{"formula": "gaseous ZrCl3(NHtBu)⁻", "case": "doublet, anion of: (tert-butylamido)trichlorozirconium", "xc": "ωB97X-D3(BJ)", "Hirshfeld spin population on the tert-butylamido ligand": 0.06}